Within r²SCAN, Sr2Ca6Au (Fm-3m) is found to have a mean interband ε2 from 800 to 2500 nm of 24.
Within r2SCAN+rVV10, La2NiCuBi4 (P-4m2) is found to have a mean interband ε2 from 800 to 2500 nm of 24.
Within r²SCAN, Pb2AlHf5 (I4/mcm, no. 140) is found to have a mean interband ε2 from 800 to 2500 nm of 35.
Within r²SCAN, ZrTa3V8 (P3m1) is found to have a mean interband ε2 from 800 to 2500 nm of 51.
Within r²SCAN, TiNb2V2B6 (Cmmm) is found to have a mean interband ε2 from 800 to 2500 nm of 44.
Within r²SCAN, ZnAuPdMg (Pmmm, no. 47) is found to have a mean interband ε2 from 800 to 2500 nm of 17.
Within r²SCAN, AlRu3Ti2 (P4/mmm, no. 123) is found to have a mean interband ε2 from 800 to 2500 nm of 9.7.
Within r²SCAN, Mo2RuAl (Immm) is found to have a mean interband ε2 from 800 to 2500 nm of 22.
RuMoTi2 (P4/mmm, no. 123) was studied in r²SCAN, where its mean interband ε2 from 800 to 2500 nm equals 34.
Within r²SCAN, ZnZr3C2 (P63/mmc, no. 194) is found to have a mean interband ε2 from 800 to 2500 nm of 34.
Within r²SCAN, Ga4CoLa (Pmma, no. 51) is found to have a mean interband ε2 from 800 to 2500 nm of 34.
Within r²SCAN, TiCoNiPt (Pmmm) is found to have a mean interband ε2 from 800 to 2500 nm of 26.
Within r²SCAN, Y4RuPt (C2/c) is found to have a mean interband ε2 from 800 to 2500 nm of 34.
SnAu2P2 (Cmcm, no. 63) was studied in r²SCAN, where its mean interband ε2 from 800 to 2500 nm equals 30.
Within r²SCAN, Sn2AuCa (Cmcm, no. 63) is found to have a mean interband ε2 from 800 to 2500 nm of 31.
Pd2RhTi2 (Cmcm, no. 63) was studied in r²SCAN, where its mean interband ε2 from 800 to 2500 nm equals 25.